compound	symmetry	case	method	remark	result	observed
cubic In1 Ni1 Sn1	F-43m	-	PET-OMat-S (machine-learned potential)	-	G<sub>VRH</sub> 34.61 GPa; Hill Young's modulus E<sub>H</sub> 90.48 GPa; C11 131.2 GPa; C12 51.66 GPa; C44 31.55 GPa; ν<sub>VRH</sub> 0.307	-
tetragonal Co2 Fe1 Sn1	P4/mmm	-	PET-OMat-S (machine-learned potential)	without LO-TO splitting	ω<sub>max</sub>(Γ) 263 cm^-1	-
tetragonal Au1 In1 Sn2	P4/mmm	-	PET-OMat-S (machine-learned potential)	-	G<sub>VRH</sub> 12.38 GPa; Hill Young's modulus E<sub>H</sub> 34.49 GPa; C11 65.75 GPa; C12 46.64 GPa; C13 47.22 GPa; C33 71.58 GPa	-
orthorhombic As4 Pd1 Sr3	Immm	biaxial ε<sub>∥</sub> = +2.4%, (001) plane	r2SCAN	-	volume per atom 28 Å3/atom	-
tetragonal As2 Ba1 Cr1 Ni1	I-4m2	biaxial ε<sub>∥</sub> = +3.6%, (100) plane	TASK	doubtful	magnetization M 0.4 μB/atom	-
tetragonal Mg2 N2 Zn1	I4/mmm	biaxial ε<sub>∥</sub> = -2.4%, (100) plane	PBEsol on HSE06 bands+SOC	-	directionally averaged electron mobility at 300 K 267.1 cm²/(V s); electron mobility μ<sub>n</sub> (avg. in strained plane, T = 300 K) 238.5 cm²/(V s); out-of-plane component of the electron mobility μ<sub>n</sub> under in-plane strain (300 K) 324.3 cm²/(V s); direction-averaged hole drift mobility at 300 K 45.59 cm²/(V s); mean μ<sub>p</sub> within the strained plane at T = 300 K 67.31 cm²/(V s); hole mobility perpendicular to the strained plane at 300 K 2.156 cm²/(V s)	-
triclinic H1 In1 Se1	P-1	-	rVV10	without LO-TO splitting	ω<sub>max</sub>(Γ) 4259 cm^-1	-
tetragonal Ca1 Mg2 Pd3	P4/mmm	-	HSE06	-	frequency of the lowest Γ-point optical mode (negative values denote imaginary frequencies) 70.98 cm^-1	-
monoclinic ordered Si<sub>0.5</sub>Ge<sub>2.5</sub>P<sub>4</sub>	Cc	-	r2SCAN	doubtful	static ε<sub>r</sub> 16	-
tetragonal ordered Ge<sub>0.2</sub>Si<sub>0.8</sub>	I-4m2	-	Tersoff (force field)	-	frequency of the lowest Γ-point optical mode (negative values denote imaginary frequencies) 101.8 cm^-1	-
tetragonal Co1 Nb1 Ti4	P4/mmm	shear strain of +6.75% between the [001] and [100] directions	LDA	-	DOS near E<sub>F</sub> (about ±0.2 eV) 1.257 states/eV per atom; maximum local spin moment 0.000 μ_B	-
rhombohedral indium(II) telluride	R-3m	-	RPA@r2SCAN	-	formation energy from the elements -0.4 eV atom⁻¹	InTe (I4/mcm): formation enthalpy -17.2 kcal/mol, or -0.373 eV/atom (298 K)
cubic ordered HfAuIn<sub>0.25</sub>Ga<sub>0.75</sub>	P-43m	-	PBEsol	-	average electron effective mass 0.34 m₀	-
rhombohedral Mg1 O1 Sc2	R3m	-	mBEEF	-	DOS near E<sub>F</sub> (about ±0.2 eV) 0.683 states/eV per atom; average Fermi velocity 2.965 10⁵ m/s	-
monoclinic Al1 In1 Se2 Te1	Cm	biaxial ε<sub>∥</sub> = +0.8%, (001) plane	r2SCAN+D3(BJ)	-	longest Te–neighbour distance in the first coordination sphere 2.863 Å; out-of-plane strain ε<sub>⊥</sub> for the (001) orientation -0.513 %	-
Ca2ZrO4	Pbam	-	rigid-ion Morse (force field)	-	compression modulus 134 GPa	-
trigonal Al3 B1 N3 Sb1	P3m1	-	r2SCAN+rVV10	-	DOS near E<sub>F</sub> (about ±0.2 eV) 0.141 states/eV per atom	-
orthorhombic Mo1 Ta3 W2	Cmm2	-	PBEsol	-	frequency of the lowest Γ-point optical mode (negative values denote imaginary frequencies) 60.21 cm^-1; electron-phonon coupling strength λ 0.403; electronic mean free path ℓ at 300 K 9.855 nm	-
HfS2	Pbca	-	r2SCAN	-	density ρ 6.834 g/cm^3; mean NN distance 2.531 Å; a 6.155 Å; b 11.99 Å; c lattice constant 6.391 Å; average of the 7 shortest interatomic distances from the Hf site 2.611 Å	HfS2 (hexagonal, P-3m1): density 6.03 g/cm³ (theoretical density)
trigonal ordered Cd<sub>0.875</sub>Hg<sub>0.125</sub>Se	P3m1	-	PET-MAD-S 1.6 (machine-learned potential)	-	C44 13.39 GPa; ν<sub>VRH</sub> 0.352; longitudinal sound velocity v<sub>l</sub> (polycrystalline) 3.453 km/s; transverse wave speed c<sub>T</sub> in a polycrystalline solid 1.652 km/s; θ<sub>D</sub> from the mean sound velocity 180.1 K	-
orthorhombic Mg1 O5 Ta2	Cmcm	-	PBEsol	-	formation energy from the elements -2.5 eV atom⁻¹	-
CdHfN2	I-42d	-	r2SCAN	doubtful	hole eff. mass (directional harmonic avg.) 1.018 m₀	-
SrHN	I4mm	-	PBEsol	-	average electron effective mass 0.29 m₀	-
orthorhombic Cu2 S2 Se2 Si1 Zn1	Fmm2	biaxial ε<sub>∥</sub> = -3%, (001) plane	HSE06	without LO-TO splitting	ω<sub>max</sub>(Γ) 497 cm^-1	-
orthorhombic Co1 Ir2 Ru2	Immm	-	optB88-vdW	doubtful: it includes the strain energy of another functional's geometry	formation energy from the elements 0.0 eV atom⁻¹	-
monoclinic F1 In1 Mo1 O4	C2/m	-	PBEsol	-	static ε<sub>r</sub> 6	-
cubic Hg7 Sn1	Fm-3m	-	MACE-MPA-0 (machine-learned potential)	-	C11 22.69 GPa; C12 22.45 GPa; C44 3.15 GPa	-
monoclinic O5 S1 Sr1 Ta2	Cm	-	r2SCAN	-	density ρ 6.527 g/cm^3; mean NN distance 2.098 Å; a 5.405 Å; b 9.484 Å; c lattice constant 5.624 Å; β (conventional cell) 97.58 deg	-
orthorhombic Fr1 H1 Ni1	Cmcm	-	r2SCAN	-	volume per atom 24 Å3/atom	-
trigonal C4 Nb2 Si1 Ti1	P3m1	-	PBEsol	-	formation energy from the elements 0.0 eV atom⁻¹	-
SrCu	R-3m	-1% uniaxial strain along [0001]	r2SCAN+SOC	-	volume per atom 31 Å3/atom	-
orthorhombic Ge6 Nb1 Ta2	C222	-	SevenNet-l3i5 (machine-learned potential)	-	frequency of the lowest Γ-point optical mode (negative values denote imaginary frequencies) 107.4 cm^-1	-